{"compound": "monoclinic La₃Y", "space_group": "C2/m, #12", "method": "r²SCAN", "ħω_p [eV]": 2.83, "root mean square (RMS) electron velocity on the Fermi surface [×10⁵ m/s]": 2.93, "resistivity–mean free path product (ρλ) [×10⁻¹⁶ Ω m²]": 19.3, "lowest free-carrier plasma energy [eV]": 2.61, "maximum plasma energy ħω_p [eV]": 3.08, "resistivity–mean free path product along the best axis [×10⁻¹⁶ Ω m²]": 16.6}
{"compound": "Li2ZnSn2", "space_group": "I41/amd", "method": "r²SCAN", "average QTAIM atomic volume of Li [Å3]": 3.9, "average QTAIM atomic volume of Zn [Å3]": 21.8, "average QTAIM atomic volume of Sn [Å3]": 35.9}